Q: What does r2SCAN give for Li3MgHg4 in Im-3m?
A: The net magnetic moment is 0.00 μB per atom.

Q: What does r²SCAN+rVV10 give for NaTaCl6 in P42/m?
A: The net magnetic moment is 0.00 μB per atom.

Task: estimate the r²SCAN+D4 result for Nb2TeSeBr6 in P2.
Answer: net magnetic moment 0.00 μB per atom

Task: estimate the r²SCAN+rVV10 result for WSe2 in P-6m2.
Answer: net magnetic moment 0.00 μB per atom

Task: estimate the r²SCAN+rVV10 result for HgMnS2 in I-42d.
Answer: net magnetic moment 0.00 μB per atom

Task: estimate the r²SCAN+rVV10 result for CdAlCl4 in P-3.
Answer: net magnetic moment 0.00 μB per atom

Q: What does r2SCAN give for AgB5S8 in P-42m?
A: The net magnetic moment is 0.00 μB per atom.

Q: What does r²SCAN+rVV10 give for Sr2SbI in R3m?
A: The net magnetic moment is 0.00 μB per atom.

Task: estimate the r2SCAN result for Mn3FeIr6 in I4/mmm (remark: the magnetic order is undecided).
Answer: net magnetic moment 0.31 μB per atom

Q: What does PBE give for FeCrVO7 in Pm?
A: The net magnetic moment is 0.00 μB per atom.

Q: What does PBE give for YTa3Ir2B4 in Pmmm?
A: The net magnetic moment is 0.00 μB per atom.

Task: estimate the r²SCAN+U result for ZnMn2FeO4 in Cmmm.
Answer: net magnetic moment 0.00 μB per atom

Task: estimate the r²SCAN+rVV10 result for KNi4Sb2 in R-3m.
Answer: net magnetic moment 0.00 μB per atom

Q: What does r²SCAN+D4 give for LuMoO4(IO3) in P3?
A: The net magnetic moment is 0.00 μB per atom.

Task: estimate the r²SCAN+U result for Rb4Mn3F12 in Cmmm (remark: the magnetic order is undecided).
Answer: net magnetic moment 0.00 μB per atom

Task: estimate the PBE result for LiSrAlP2 in P21/c.
Answer: net magnetic moment 0.00 μB per atom

Q: What does r2SCAN give for NiIrBe2 in Fm-3m?
A: The net magnetic moment is 0.00 μB per atom.

Task: estimate the rev-vdW-DF2 result for Li2TlSbF6 in R3.
Answer: net magnetic moment 0.00 μB per atom

Q: What does r²SCAN+rVV10 give for SrGeP2 in I-42d?
A: The net magnetic moment is 0.00 μB per atom.

Task: estimate the r2SCAN result for La2ZnO2Cl4 in P-4m2.
Answer: net magnetic moment 0.00 μB per atom

Q: What does r²SCAN+rVV10 give for FeCl3 in C2/m?
A: The net magnetic moment is 0.00 μB per atom.

Task: estimate the r²SCAN+rVV10 result for K3I6Br in C2/m.
Answer: net magnetic moment 0.00 μB per atom

Q: What does r2SCAN give for Cs2PtIrO4 in Amm2?
A: The net magnetic moment is 0.00 μB per atom.

Task: estimate the r²SCAN+rVV10 result for TlAg4VO4 in F-43m.
Answer: net magnetic moment 0.00 μB per atom